Computed values

HSE06 ΔSCF on r2SCAN+rVV10 geometries run on OH-terminated m-HfO2(-111) (terminal OH: 2.3 nm⁻², bridging OH: 2.3 nm⁻²), surface Hf atom (bonded to 6 O, and to F of the adsorbate; 1.6 Å below the adsorbate-free surface's top heavy atom; one of 2 alike) beside intact adsorbed HfF4, coverage = 0.76/nm2 (remark: its lab check passed, but had no case like this; less sure for a transition metal in a compound) finished: XPS chemical shift of Hf 4f7/2 from the substrate component = 0.28 eV